- the reaction W(C2H4)Br* → WBr* + C2H4* on W(110): rev-vdW-DF2 length of the breaking W-C bond in the transition state 3.65 Å, magnitude of the TS imaginary frequency with the slab atoms held fixed 56 cm-1, net charge on the adsorbate at the saddle point (Bader partitioning) -1.01 e, ZPE correction to the forward barrier -0.02 eV